Calculated properties

Within RPBE on r²SCAN geometries, the Co_i defect in NiSi2 (nickel disilicide) [Fm-3m, no. 225] (remark: not checked against measurements; it pushes an atom of Ni off its site) is found to have a Co defect formation energy (reference: elemental bulk Co) of 0.19 eV.

A C atom (in C4H12N, which has no bond to the surface; bonded to 2 H and 2 C; one of 2 alike) of reacted BuNH2 (turned into C4H12N (with H from the slab, with no bond to the surface)) on TiO2(001) (anatase, hydroxylated, terminal OH at 4.7 nm⁻²) (adsorbed at an areal density of 0.78/nm²) was studied in PBEsol ΔSCF on r²SCAN+rVV10 geometries (remark: not checked against measurements; the real surface's full reconstruction is left out; other products may be lower), where its core-level C 1s binding-energy shift (relative to C bonded to 2 H and 2 C in gaseous BuNH2, a mean over 2 such atoms) equals 0.05 eV.

the reaction Ru(C6H6)(tmm)* → Ru(CH2C(CH)CH2)(C6H6)* + H* on Ru(0001) precovered with 7.5 NH per nm² (1.59 nm² cell, tmm: trimethylenemethane) was studied in harmonic transition-state theory on RPBE//rev-vdW-DF2 (remark: the layer has a lower arrangement that the search missed; may be too fast, as any rise to the separated fragments isn't counted; the reactant is unbound in this method, so this means little), where its lg(k_fwd/s⁻¹) at 200 °C equals 8.4, its lg(k_fwd/s⁻¹) at 300 °C equals 9.1 and its lg(k_fwd/s⁻¹) at 400 °C equals 9.7.

Nitrogen interstitial migration in Ta (tantalum metal) [Im-3m, no. 229] (p(NH3) = p(H2) = 1 bar, assuming a dilute solution and no compound formation) was studied in r²SCAN + harmonic transition-state theory (remark: this method missed its lab check on diffusivities; beyond the dilute limit, so only a formal value), where its log10 permeability in atoms/(m·s) at 100 °C equals 34.2, its log10 permeability in atoms/(m·s) at 400 °C equals 29.6 and its log10 permeability in atoms/(m·s) at 800 °C equals 27.6.

Within HSE06 hybrid DFT, the Ti_Hf–F_O center in hafnon (hafnium orthosilicate) (most stable geometry for each charge state) (remark: not checked against measurements) is found to have a relaxation volume of the defect with charge 0 of -0.7 Å^3.

Within LAK on r²SCAN geometries, heavily arsenic-doped AlN (P63mc, 2.78% of the nitrogen replaced, 1.3×10²¹ dopant atoms/cm³) (periodically repeated neutral dopants, lattice constants fixed at the undoped r2SCAN values, no SOC) (remark: not checked against measurements) is found to have a CBM shift upon doping, with host-core alignment of -0.038 eV, a conduction-band-edge spectral weight after doping of 89 % and a fraction of the conduction band edge state on arsenic of 0.7 %.

Si at the Σ27 (115)[1-10] symmetric tilt grain boundary in fcc Cu (one solute atom per 1.00 nm²) was studied in RPBE (remark: only its sign in r2SCAN was checked against measurements), where its Rice-Wang change in work of separation per solute atom, solute at its most stable site on either fracture surface (negative if embrittling) equals -0.12 eV.

The reaction Si-O + HF → Si-F + H-O of one molecule with one Si-O bond in Na2Si2O5 with an amorphous structure (averaged over 3 representative bonds) was studied in r²SCAN+rVV10 (remark: this method missed its lab check on reaction energies; a learned potential made the glass; the search is unsure in glasses with a metal), where its energy change on reaction, starting from the free gas and the gas-free glass (negative when favoured) equals -0.19 eV.

Within HSE06-D3(BJ)//r²SCAN+rVV10, the etch step (*O)2Si(OH)2 + H2O(g) → (*O)Si(OH)3 + *OH (H2O breaking the Si-O back bond, with a neighbouring group of the surface as the proton's relay; once the site has reacted with 1 H2O) on amorphous SiO2 surface with 1.4 free OH/nm² (Si site, reactant r(Si-O) = 1.61, 1.62, 1.63, 1.63 Å, rupture of the 1.63 Å bond, A_cell = 1.45 nm²) (remark: one patch of a glass that a learned potential made; one site of one small amorphous model; the surface is metastable, as it has a lower form) is found to have a calculated thin-slab bandgap (before the etch step, surface states included) of 6.86 eV, a position of the slab's highest filled level prior to reaction, with the vacuum level set to zero of -8.57 eV, a pre-reaction lowest unoccupied energy level of the slab with respect to vacuum of -1.71 eV and a calculated thin-slab energy gap with the products still on the surface, taking surface states into account of 6.97 eV.

Within r²SCAN+rVV10, the reaction Al(acnac)* + F* + Hacnac(g) → Al(acnac)2* + HF(g) (acnac = 4-iminopent-2-en-2-olate) at a top Al atom (originally bonded to 6 F) on α-AlF3(01-12), six-coordinated site (surface area of 1.92 nm² per cell) (remark: not checked against measurements; a state may be metastable) is found to have a ΔE of ligand uptake of 0.03 eV.

Si2H6 adsorbed on Si-terminated NbSi2(10-12) precovered with 16.9 Nb per nm² (in-plane cell area 1.53 nm²) was studied in rev-vdW-DF2 (remark: the surface itself rearranges; the layer rearranges into a lower form than its reference; an adsorbed state may be short-lived; it may split as it lands; the layer has a lower arrangement that the search missed; the layer is metastable), where its q_Bader(ads) equals -1.11 e, its adsorption-induced work function shift Δφ equals 0.16 eV and its ω_max of the adsorbate (harmonic) equals 2138 cm-1.

the reactant complex of the gas-phase protolysis Pt(OH)F5 + H2O → Pt(OH)2F4 + HF (triplet) was studied in ωB97X-D3(BJ), where its Pt-F internuclear distance for the bond broken in going from reactants to products equals 1.97 angstrom, its Mayer bond order of the Pt–F bond broken in the reaction equals 0.56, its H-O internuclear distance for the bond broken in going from reactants to products equals 1.06 angstrom, its Mayer bond order of the H–O bond broken in the reaction equals 0.76, its r_Pt–O (bond formed during the reaction) equals 3.05 angstrom and its Pt-O Mayer bond order (bond formed by the reaction) equals 0.03.

The Ir_Zr defect in monoclinic zirconium oxide [P21/c, no. 14] (charge -2, spin 1/2, about C1 symmetry, nucleus: Zr with 7 O at 2.03 to 2.29 Å, 3.81 Å from the atom with the most spin) was studied in PBEsol on HSE06 geometries (remark: hardly checked against measurements for such a metal; this charge is never the stable one; the isotropic part is numerically unsure by about 3 MHz; the isotropic part lacks core polarization), where its isotropic component of the ⁹¹Zr hyperfine tensor equals 4.10 MHz.

The Li_C defect in 4H-silicon carbide (4H polytype, Li displaced from the quasi-cubic C site into a vacancy-interstitial-like configuration, q = +1, defect density 1e20 cm^-3, without phonon-carrier scattering, within the RTA at 300 K) was studied in PBEsol (partly with r²SCAN force constants) + T-matrix and Boltzmann transport (remark: the same calculation in r2SCAN missed its lab check on dopants that give free carriers; the defect's scattering is probably a little low; from a small supercell, whose images affect the defect strongly; sensitive to a small gap between the defect's levels), where its 50% accumulation frequency of the lattice thermal conductivity equals 2.3 THz and its cutoff phonon mean free path for 50% accumulation of κ_lat equals 1800 nm.

An added Cl atom in ZrSi2 (zirconium disilicide) [Cmcm, no. 63] (kick-out configuration on an Si site) was studied in DFT (PBEsol) (remark: not checked against measurements; a lower pair with a displaced host atom isn't counted; a host atom left its site as it relaxed), where its formation energy relative to the most stable Cl site in the extreme Zr-rich limit, where a native defect has zero formation energy equals 3.62 eV, its formation energy relative to the most stable Cl site in the extreme Si-rich limit, where a native defect has zero formation energy equals 2.01 eV and its relative formation energy of Cl (most stable site = 0) at chemical potentials midway between the two limits equals 2.71 eV.

Within DD-PBE0 on HSE06 geometries, the V_O–Hf_Al center in corundum (aluminium oxide) (charge -1, spin 1, about C1 symmetry, nucleus: O with 4 Al at 1.86 to 1.96 Å, 3.44 Å from the atom with the most spin) (remark: the ground state is unsure) is found to have an isotropic hyperfine parameter a for ¹⁷O of -16.2 MHz, an anisotropic part b of the ¹⁷O hyperfine interaction (A∥ = a_iso + 2b) of -1.69 MHz, an eQV_zz/h at the ¹⁷O nucleus of 2.09 MHz and a Voronoi spin population of the atom of 0.036 electrons.

Within ωB97M-V/SMD//B3LYP-D4, the first transition state in the aqueous cleavage of the Si-N bond of SiF3-N(CH3)2 (a cluster model of SiCN) by HF with H3O⁺ (3 further explicit waters, etchant at 1 mol/L, its parts already together, associative path; at this point: Si-F forms and 2 H transfers) is found to have a WBI(Si–N_leaving) of 0.62, an intrinsic atomic orbital (IAO) charge on the Si center of 2.13 e, an IAO partial charge of the leaving nitrogen atom of -0.55 e and a Si-F WBO (bond being formed) of 0.03.

Within r²SCAN+rVV10, an unsupported 6-cation-layer (010) slab cleaved from ferroelectric o-Hf0.5Zr0.5O2 (Pca21) (polar axis c, Hf and Zr in alternate planes, 2×1 cell, bare, doped with 2 La for Hf and 1 O vacancy per 53 Å² cell, dopants in the second cation layer) (remark: not checked against measurements; includes a move of the O vacancy to the surface) is found to have an E_sol (from h-La2O3, releasing m-HfO2) of 0.040 eV per La and a Δ(E_vac,near − E_vac,far) on doping (faces near to and far from the dopants) of -0.72 eV.

An O atom (bonded to 2 In and 1 Ga; 3.28 Å from the defect) at an O vacancy with one H 2.6 Å away (charge -1; as H on metal; the missing O was bonded to 2 In and 1 Ga; the metals nearest to the vacant site are Ga at 1.6 Å, In at 1.9 Å, In at 2.0 Å, Ga at 3.6 Å and In at 3.7 Å) in amorphous indium gallium oxide with an atomic In:Ga ratio of 1:1 was studied in r2SCAN meta-GGA (remark: not checked against measurements; a learned potential made the glass; metals trap two of the electrons, and in HSE06 such forms are almost never as stable as charge +1; without the cell's charged background, about 0.2 eV higher per unit of positive charge; with the core hole its sign may differ), where its O 1s BE shift (initial state only) vs. mean O BE of the defect-free film equals -0.45 eV and its ΔEB(O 1s, initial state) with respect to the same site in the defect-free cell equals 0.18 eV.

one niobium atom incorporated in delta-phase Ni2Si at the nickel lattice site 0.7 Å below the (100) surface terminated by nickel (axes chosen so that b < a < c) was studied in RPBE on rescaled rev-vdW-DF2 geometries (remark: the same calculation in rev-vdW-DF2 missed its lab check on pure metals; a host atom moved far off its site; reference state: a whole plane shifted sideways, so it may depend on the slab's size), where its segregation energy relative to the equivalent site 3.8 Å below the surface (negative if this site is favored) equals 0.15 eV.

Within LC-ωPBE-D3(BJ)/SMD//B3LYP-D4, the aqueous oxidation of the Si-Si bond of Si(OH)F-Si on an edge of a ten-atom cage cut from silicon and capped with H, as on a (100) face (a cluster model of silicon) by ClO⁻ (3 further explicit waters, etchant at 1 mol/L, multistep oxidation) (remark: this method missed its lab check; the change with temperature is unreliable; rough, as its top isn't a saddle; only the oxidant's O transfer was searched, and its Cl transfer may be much faster) is found to have a log10 of the Eyring rate constant per bond (s⁻¹) at 80 °C and 1 M etchant of 5.4.

The Mn_B defect in cubic boron arsenide (M_tot = 3 μ_B at q = +1, M_tot = 4 μ_B at q = 0) was studied in HISS (remark: may be a broken-symmetry spin state; this method missed its lab check), where its (+/0) CTL above the VBM equals 0.07 eV and its (+/0) CTL below the CBM equals 2.08 eV.

Within r2SCAN meta-GGA, a near-interface interstitial H atom in the Al2O3-on-In0.5Ga0.5As(110) stack (0.1 Å into the In0.5Ga0.5As from interface 2, the lower (110) face of In0.5Ga0.5As against Al2O3, bonded to 1 As at charge +1, bonded to 1 Ga at charge -1) (remark: one site in one model; shallow levels aren't counted; its depth differs with its charge) is found to have an equilibrium defect charge state across the full band gap of In0.5Ga0.5As of 1 e.

The band of the umbrella of CH3 bonded to Ge (one mode per cell) at the reacting site before the step CH3* + H* → CH4(g) (at two bonded surface atoms (Ge-CH3 and Ge-H)) on otherwise hydrogen-covered silicon (110) face (in-plane cell area of 1.3 nm²) was studied in DFT (PBEsol), where its harm. freq. equals 1179 cm-1.

Within LC-ωPBE-D3(BJ)/SMD//B3LYP-D4, cleavage of the Si–O bond in Si(CH3)F2-OSiH3, a molecular model of low-k organosilicate glass, by the OH⁻ ion in water (with 3 extra explicit water molecules and 1 M etchant, via an associative route) (remark: this method missed its lab check) is found to have a G_rel of the reactant complex (RC) at 25 °C, with the infinitely separated reactants set to zero of 38.8 kJ/mol, a ΔG at 25 °C from the separated reactants to the first transition state (Si–O bond formation with hydrogen transfer) of 44.6 kJ/mol, a Gibbs free energy of the intermediate (adduct) relative to the separated reactants at 25 °C of -24.9 kJ/mol, a ΔG‡(TS2) with respect to the separated reactants for Si–O bond scission at 25 °C of 28.9 kJ/mol and a product-complex free energy at 25 °C, referenced to the free reactants of -10.4 kJ/mol.

The O_i–O_i center in InGaZnO4 (IGZO) [P2/m, no. 10] (no cation disorder, net spin moment 0 μB in charge state 0 and 1 μB in charge state -1, charge state 0 being a metastable configuration) was studied in HSE06 hybrid DFT (remark: it has rearranged away from the named sites; one charge is never the lowest (negative U); the pair isn't bound at some charges), where its mass-weighted structural difference ΔQ = (Σ mi ΔR_i²)^½ between charge states 0 and -1 equals 8.06 amu^½ Å and its largest atomic displacement between the 0 and -1 charge states equals 1.31 angstrom.

NH3-facilitated water attack on cluster-modeled SiCN (Si(CH2SiH3)(OH)2-NHSiH3) with Si-N bond rupture in an aqueous medium (with 3 extra explicit water molecules and 1 M etchant, via an associative route) was studied in ωB97M-V/SMD//B3LYP-D4 (remark: this method missed its lab check), where its electronic complexation energy (reactant complex minus separated reactants) equals -47.4 kJ/mol, its TS1 electronic energy relative to infinitely separated reactants (Si-O bond forming, H transferring) equals -5.3 kJ/mol, its electronic energy of adduct IM1 with respect to the separated reactants equals -28.0 kJ/mol, its Eel(TS2, H transfer) − Eel(separated reactants) equals 4.8 kJ/mol, its electronic energy ΔE of intermediate 2 (adduct) referenced to the free reactants equals -36.1 kJ/mol and its electronic energy of the third transition state (Si–N bond breaking) with respect to the separated reactants equals -33.5 kJ/mol.

Within PBEsol + harmonic transition-state theory on rescaled r²SCAN geometries and vibrations, bromine interstitial migration in Al (aluminum) [Fm-3m, no. 225] (exposed to Br2 at 1 bar, extrapolated from infinite dilution, ignoring compound formation) (remark: not checked against measurements; the small cell strains the interstitial, raising its energy; the small cell strains the saddle, raising its energy; the barrier differs much at the rougher settings that chose the path) is found to have a log10 permeability in atoms/(m·s) at 100 °C of -39.5, a log10 permeability in atoms/(m·s) at 400 °C of -13.9 and a log10 permeability in atoms/(m·s) at 800 °C of -1.9.

gaseous HfCl4(OH2) (name: aquatetrachlorohafnium) was studied in binary-encounter-Bethe (BEB) theory on G0W0 levels//ωB97X-D3(BJ) (remark: not checked against measurements), where its ionization rate constant Kiz for Maxwellian electrons at Te = 2 eV equals 3.5e-16 m³/s, its ionization rate constant Kiz for Maxwellian electrons at Te = 3 eV equals 3.5e-15 m³/s, its ionization rate constant Kiz for Maxwellian electrons at Te = 5 eV equals 2.6e-14 m³/s and its ionization rate constant Kiz for Maxwellian electrons at Te = 10 eV equals 1.4e-13 m³/s.

The O atom (of those within 4 Å) whose 1s level changes most at an O vacancy (charge +2) in In-Ga-Zn oxide (amorphous, 2:1:2 metal atomic ratio) was studied in r²SCAN with a full core hole (remark: such values missed their lab check; a learned potential made the glass; some sites include a lasting rearrangement of the glass), where its standard deviation (1σ) of the O K-edge absorption centroid shift over 31 sites equals 0.26 eV, its average shift in the center of gravity of the O K-edge absorption relative to the same atom without the defect (3 sites with 2 In and 1 Ga nearest neighbors) equals 0.09 eV, its mean O K-edge center-of-mass shift with respect to the defect-free structure at the same site, 5 sites bonded to 2 In, 1 Ga and 1 Zn equals -0.24 eV, its average shift in the center of gravity of the O K-edge absorption relative to the same atom without the defect (3 sites with 2 In and 2 Zn nearest neighbors) equals -0.22 eV, its average shift in the center of gravity of the O K-edge absorption relative to the same atom without the defect (3 sites with 3 In and 1 Zn nearest neighbors) equals -0.14 eV and its mean O K-edge center-of-mass shift with respect to the defect-free structure at the same site, 4 sites bonded to 1 In, 1 Ga and 1 Zn equals 0.14 eV.

Within PBEsol at r²SCAN's lattice, Si on Y's site next to Zr on Y's site in cubic Y2O3 [Ia-3] (charge 0, C1 symmetry) is found to have an average Si–O bond length over 3 bonds to the defect Si of 1.718 angstrom.

a free-standing (111) film of 6 cation layers cut from polar orthorhombic (Pca21) ZrO2 (polar axis c, 1×2 cell, with 2 × (OH⁻ added on the positive face and H⁺ added on the negative face), doped with 2 La for Zr and 1 O vacancy per 92 Å² cell, dopants in the middle layers) was studied in r²SCAN+rVV10 (remark: not checked against measurements), where its mean effective coordination number (ECoN) of La equals 7.55, its ⟨d_bond⟩ of La equals 2.456 angstrom, its average Bader effective charge of La equals 2.14 e, its minimum distance between lanthanum atoms equals 3.54 angstrom, its min. V_O–La spacing equals 3.34 angstrom and its mean change in the vectors of bonds distant from the dopant sites equals 0.04 angstrom.